Simulation summary

crystal & system & functional & remark & zero-point correction to ΔE$_{rxn}$, from the separated reactants to the product [eV] \\
\hline
clean silicon (001) surface with a 2×1 reconstruction & reaction Si3H8(g) → SiH(SiH3)2* + H* (dissociative adsorption) at neighbouring atoms of two dimers in one row (bare Si and bare Si), 2.36 nm² simulation cell & r²SCAN+rVV10 & a state with two lone dangling bonds may have a lower, spin-polarized form & 0.03 \\